AgCdGaTe3 (silver cadmium gallium telluride) (Cm), Cm order with 57% unlike pairs by PBEsol0 -> theoretical band gap 1.3 eV